Calculated properties

| compound | symmetry | method | absorptive part ε2 of the interband dielectric function averaged from 800 to 2500 nm |
|---|---|---|---|
| ZrMnC | P-62m, hexagonal | r²SCAN | 25 |